Simulation summary

monoclinic Sr4MgRh in C2/c, monoclinic by DFT (r2SCAN) → heat of formation -0.12 eV per atom
tetragonal Y4Ge2N in I4/mmm, tetragonal by DFT (r2SCAN) → heat of formation -1.15 eV per atom
triclinic AgMg(CO3)2 in P-1, triclinic by DFT (r2SCAN) → heat of formation -1.56 eV per atom
K5OI2Br in Immm by r²SCAN+rVV10 → heat of formation -1.58 eV per atom
monoclinic Ba3Si2N2 in P21/m, monoclinic by r²SCAN+rVV10 → heat of formation -0.88 eV per atom
C21H14BrFO2S in P-1 by r²SCAN+rVV10 → heat of formation -0.09 eV per atom
orthorhombic Co6Ni5Pt in Immm, orthorhombic by DFT (r2SCAN) → heat of formation -0.03 eV per atom
CrMnCo2 in P4/mmm by DFT (r2SCAN) → heat of formation 0.06 eV per atom
orthorhombic La3Au2Ga3 in Cmcm, orthorhombic by DFT (r2SCAN) → heat of formation -0.81 eV per atom
tetragonal La2Ni3GaSn4 in P-4m2, tetragonal by DFT (r2SCAN) → heat of formation -0.56 eV per atom
Nb2FeNiSn2 in I-42d by DFT (r2SCAN) → heat of formation -0.23 eV per atom
orthorhombic ZrTiPd in Amm2, orthorhombic by DFT (r2SCAN) → heat of formation -0.42 eV per atom
Cs2K2OBr2 in I4/mmm by r²SCAN+rVV10 → heat of formation -1.71 eV per atom
monoclinic Li3MoBr8 in P2, monoclinic by r²SCAN+U+rVV10 → heat of formation -1.06 eV per atom
tetragonal NiRhAu2 in P4mm, tetragonal by DFT (r2SCAN) → heat of formation 0.07 eV per atom
cubic Yb3InC in Pm-3m, cubic by DFT (r2SCAN) → heat of formation -0.37 eV per atom